Simulation summary

Compound, Space group, Functional, Energy of mixing from Li2SrSe2 and Na2SrSe2 in the P-3m1 structure [meV/atom]
NaLiSrSe₂, P3m1, AM05, 29.07